orthorhombic InCuAg<sub>2</sub> [Pmm2, #25] by PET-MAD-S 1.6 (machine-learned potential) => average volume per atom 16.8 A^3/atom
trigonal Pt<sub>3</sub>Co<sub>5</sub>Mn<sub>2</sub> [P3m1, #156] by DFT (PBEsol) (remark: doubtful) => average volume per atom 12.0 A^3/atom
MoSiC2 [P-4m2] by DFT (LDA) => average volume per atom 11.4 A^3/atom
rhombohedral Si<sub>5</sub>Ge<sub>2</sub>Sn<sub>3</sub> [R3m, #160], at 3 GPa by DFT (PBEsol) => average volume per atom 23.4 A^3/atom